First-principles data

Formula	Space group	Method	Remark	E_f [eV/atom]
NbNi3Si2	No. 12	DFT-HSE06	-	-0.6
Nb3SnS6	No. 182	MACE-MPA-0 (machine-learned potential)	-	-1.0
Rb2NaTa3S9	No. 164	TM	doubtful: it includes the strain energy of another functional's geometry	-1.0
Hg2SSe	I41/amd	revTPSS	doubtful: it includes the strain energy of another functional's geometry	0.0